Computed values

r²SCAN+rVV10 gives intermetallic Pd4Pt2Au3Bi [Imm2] an incompressibility of 181 GPa. r²SCAN predicts that the (001) surface of YHf4N6 [Cmcm] has a surface formation energy of 1.97 J m-2.